Computed values

With MACE-MPA-0+D3(BJ) (machine-learned potential), we obtain for Al1 In1 O6 Sc2 [R3, #146] (R3 order with 46% unlike pairs) an energy relative to the R3 order with 54% unlike pairs of 14.70 meV/atom.